An O atom (bonded to 2 In and 2 Ga; 3.84 Å from the defect) at interstitial H (charge +1; as a hydroxyl; nearest metals Ga at 2.3 Å, Zn at 2.6 Å, In at 2.8 Å, In at 2.9 Å and In at 3.0 Å) in glassy InGaZnO4 was studied in r2SCAN (remark: such values missed their lab check; a learned potential made the glass; includes a lasting rearrangement of the glass), where its ¹⁷O C_Q equals -3.20 MHz and its η_Q equals 0.70.